Simulation summary

Σ89 (13 3 0)[001] symmetric tilt grain boundary in bcc Mo
functional: RPBE
remark: not checked against measurements
work of separation: 4.06 J m-2

Σ51 (117)[1-10] symmetric tilt grain boundary in CsCl-type RhAl
functional: RPBE
remark: not checked against measurements
work of separation: 3.06 J m-2